DFT results

Compound & System & Theory & Remark & Minimum adsorbate–surface C–Mo distance [Å] & Minimum adsorbate–surface H–Mo distance [Å] & Minimum adsorbate–surface O–Mo distance [Å] & Maximum C–H bond distance in the adsorbate [Å] & C–C bond length in the adsorbate [Å] & Intra-adsorbate C–O bond length [Å] \\
\hline
Br-precovered Mo(110) (5.3 Br per nm²) with adsorbed CH3CHOH & surface cell area 1.12 nm² & rev-vdW-DF2 & the layer rearranges into a higher form than its reference, and a lower one may exist & 2.29 & 1.96 & 2.28 & 1.16 & 1.52 & 1.50 \\